We ran r2SCAN with HSE06 band edges on SiGe(001) contacted by Ho (remark: 4f levels left out) and found that its n-SBH is 0.290 eV and its p-SBH is 0.745 eV.

When CdZnTe2(001) contacted by Pb is calculated with r2SCAN with HSE06 band edges (remark: this method failed a lab check: a barrier's change between two contacts on one III–V crystal; this method failed a lab check: a barrier's change between two nitrides or other such compounds on Si or Ge), the n-SBH is 0.670 eV and the p-SBH is 0.807 eV.

We ran r2SCAN with HSE06 band edges on SiGe(110) contacted by ZrSi and found that its n-SBH is 0.530 eV and its p-SBH is 0.505 eV.

We ran r2SCAN+rVV10 with HSE06 band edges on a ZrC(100) contact to 1L-PdSe2 (remark: the sheet didn't stay whole; this method failed a lab check: a barrier's change between two contacts, against spectra) and found that its n-SBH is 0.956 eV and its p-SBH is 1.29 eV.